Computed values

An ultrathin sheet of SiAsS (space group No. 2) (2-layer-thick film) was studied in HSE03, where its IP equals 5.75 eV.
Within DFT-PBEsol, a C<sub>i</sub><sup>0</sup> center in Y<sub>3</sub>N<sub>2</sub> (space group No. 166) (supercell of 35 atoms, under nitrogen-rich conditions) is found to have a defect formation energy of -0.57 eV.
Within r2SCAN+SOC, Ca<sub>2</sub>RhIn<sub>8</sub> (space group No. 123) is found to have a mean density of states in a window of roughly ±0.4 eV centred on E<sub>F</sub> of 0.391 states/eV per atom.
A Kr<sub>i</sub><sup>0</sup> center in cesium sulfide (Cs<sub>2</sub>S) (space group No. 62) (supercell of 48 atoms, under cesium-rich conditions) was studied in DFT-PBEsol, where its defect formation energy equals 1.36 eV.